We ran r²SCAN on Bi on the S site in Cs3KS2 (P-4m2, no. 115) (1 out of 8) and found that its total magnetic moment per cell is 1 μ_B and its highest spin moment of any atom is 0.637 μ_B.

We ran AK13 on vanadium on the Ti site in CdTiO3 (cadmium titanate) (Pmc2_1, no. 26) (1 out of 8) and found that its total magnetic moment per cell is 0.998 μ_B and its highest spin moment of any atom is 1.033 μ_B.

We ran DFT-LDA on Ga on the Cu site in stannite Cu2CdSiTe4 (I-42m, no. 121) (1 out of 8) (remark: doubtful) and found that its total magnetic moment per cell is 0.331 μ_B and its highest spin moment of any atom is 0.075 μ_B.

We ran r²SCAN on Cl on the Se site in K2AgVSe4 (Fddd, no. 70) (1 out of 16) and found that its total magnetic moment per cell is 1 μ_B and its highest spin moment of any atom is 1.041 μ_B.

When Si on the N site (site 3 of 8) in InAlN2 (Pm, no. 6) (1 out of 16) is calculated with GGA-PBEsol (remark: doubtful), the total magnetic moment per cell is 0.498 μ_B and the highest spin moment of any atom is 0.091 μ_B.

When a neutral Al self-interstitial in AlBrI2 (Cm, no. 8) (periodic cell with 36 atoms) is calculated with r2SCAN+D4, the total magnetic moment per cell is 1 μ_B and the highest spin moment of any atom is 0.203 μ_B.

We ran r²SCAN on Si substituting for P in MgMn2P2O8F2 (P-1) (1 in 4) and found that its total magnetic moment per cell is 1 μ_B and its highest spin moment of any atom is 3.410 μ_B.

When B on the Se site (site 2 of 2) in ε-indium monoselenide (P-6m2, no. 187) (1 out of 16) is calculated with DFT-LDA, the total magnetic moment per cell is 0.995 μ_B and the highest spin moment of any atom is 0.082 μ_B.

We ran DD-PBE0 on a neutral vacant N site in Li4ZnN2 (R-3m, no. 166) (periodic cell with 28 atoms) (remark: doubtful) and found that its total magnetic moment per cell is 0.250 μ_B and its highest spin moment of any atom is 0.010 μ_B.

When Te substituting for I in SbSeI (Pnma) (8.33% Te) is calculated with r2SCAN+rVV10, the total magnetic moment per cell is 1 μ_B and the highest spin moment of any atom is 0.385 μ_B.

When a neutral Li-on-Si antisite in NaLiSiH6 (P312) (72-atom cell) is calculated with HSE (remark: doubtful), the total magnetic moment per cell is 0.000 μ_B and the highest spin moment of any atom is 0.000 μ_B.

We ran LDA (VWN) on Cr on the Mg site in layered hexagonal MgMoN2 (1 out of 8) and found that its total magnetic moment per cell is 4 μ_B and its highest spin moment of any atom is 2.957 μ_B.

We ran MS0 on Bi on the Ti site (site 3 of 3) in Ti3SiO8 (Pm, no. 6) (1 out of 6) and found that its total magnetic moment per cell is 0.999 μ_B and its highest spin moment of any atom is 0.182 μ_B.

We ran TASK on a neutral vacant Al site in NaAlSe2 (C2/m, no. 12) (periodic cell with 32 atoms) and found that its total magnetic moment per cell is 0.998 μ_B and its highest spin moment of any atom is 0.222 μ_B.

When Ti on the Al site (site 9 of 9) in InAl9Sb10 (P1, no. 1) (1 out of 18) is calculated with PBEsol+SOC, the total magnetic moment per cell is 1.003 μ_B, the highest spin moment of any atom is 0.824 μ_B and the maximum on-site orbital magnetic moment (absolute value) is 0.032 μ_B.

When Ti substituting for Cu in chalcopyrite CuGaSe2 (I-42d) (1 in 8) is calculated with vdW-DF2 (remark: doubtful: the moment doesn't fit the electron count, so bands are partly filled on this k-mesh), the total magnetic moment per cell is 2.165 μ_B and the highest spin moment of any atom is 1.582 μ_B.

We ran HISS on Hf substituting for Eu in EuNbO4 (C2/c) (1 in 4) and found that its total magnetic moment per cell is 19 μ_B and its highest spin moment of any atom is 6.487 μ_B.

When a neutral Mg vacancy (site 2 of 2) in Mg3Cd4ZnO8 (Pmm2) (32-atom cell) is calculated with N12, the total magnetic moment per cell is 1.964 μ_B and the highest spin moment of any atom is 0.212 μ_B.

When a neutral F interstitial in MgZnO2 (P2/m) (32-atom cell) is calculated with r²SCAN (remark: doubtful), the total magnetic moment per cell is 0.500 μ_B and the highest spin moment of any atom is 0.223 μ_B.

We ran vdW-DF-cx on Sb on the Ti site in Hf4TiS10 (P-3m1, no. 164) (1 out of 4) (remark: doubtful: the moment doesn't fit the electron count, so bands are partly filled on this k-mesh) and found that its total magnetic moment per cell is 0.554 μ_B and its highest spin moment of any atom is 0.069 μ_B.

We ran GGA-PBEsol on C substituting for N (next to 4 Sc and 2 Y) in YSc2N3 (Pmmn) (2.78% C) (remark: doubtful) and found that its total magnetic moment per cell is 0.439 μ_B and its highest spin moment of any atom is 0.129 μ_B.

We ran r²SCAN on S on the Br site (4-fold site) in RbCu2Br3 (Cmcm, no. 63) (1 out of 12) and found that its total magnetic moment per cell is 1 μ_B and its highest spin moment of any atom is 0.148 μ_B.

We ran HSE on Cr on the Al site in D0c Pt3Al (1 out of 8) (remark: doubtful) and found that its total magnetic moment per cell is 3.285 μ_B.

When a neutral vacant Mn site (site 2 of 2) in LiMnPO5 (P-1, no. 2) (periodic cell with 32 atoms) is calculated with AM05+U (remark: doubtful: a reported test of magnetic order or of stability may not show what is said of it), the total magnetic moment per cell is 1 μ_B.

We ran BEEF-vdW on a neutral vacant N site in CaMn2NAs (Cmcm, no. 63) (periodic cell with 30 atoms) (remark: doubtful) and found that its total magnetic moment per cell is 0.003 μ_B and its highest spin moment of any atom is 3.765 μ_B.

We ran AM05 on neutral vanadium on the Te site in Cu3VS2Te2 (Cmm2, no. 35) (periodic cell with 32 atoms) and found that its total magnetic moment per cell is 5.001 μ_B and its highest spin moment of any atom is 2.933 μ_B.

When neutral Mn on the Ti site in Ba3Ti2MnO9 (P-3m1, no. 164) (periodic cell with 45 atoms) is calculated with vdW-DF-C09, the total magnetic moment per cell is 12 μ_B and the highest spin moment of any atom is 2.518 μ_B.

When Au substituting for W in 2H-WS2 (P63/mmc) (1 in 8) is calculated with rev-vdW-DF2 (remark: doubtful), the total magnetic moment per cell is 0.176 μ_B and the highest spin moment of any atom is 0.038 μ_B.

We ran r²SCAN on Re on the Ta site (3-fold site) in hexagonal perovskite Ba5Ta4O15 (1 out of 4) and found that its total magnetic moment per cell is 2 μ_B.

When N on the O site (1-fold site) in SeO2 (selenium dioxide) (P2_12_12_1, no. 19) (1 out of 16) is calculated with rVV10, the total magnetic moment per cell is 1 μ_B and the highest spin moment of any atom is 0.602 μ_B.

When Bi on the S site (site 2 of 3) in NaScP2S6 (Fdd2, no. 43) (1 out of 24) is calculated with GGA-PBEsol, the total magnetic moment per cell is 1 μ_B and the highest spin moment of any atom is 0.264 μ_B.

We ran TM on F on the O site (next to 2 Ni and 1 Te) in NiTeO4 (P2_1/c, no. 14) (1 out of 24) and found that its total magnetic moment per cell is 0.926 μ_B and its highest spin moment of any atom is 1.633 μ_B.